First-principles data

Within r2SCAN, a palladium atom occupying a carbon lattice site in AlTa2C (space group P63/mmc) is found to have a magnetic moment of Pd of 0 μB, a relaxation volume of 22.4 Å³ and a shortest Pd-Ta distance of 2.31 Å.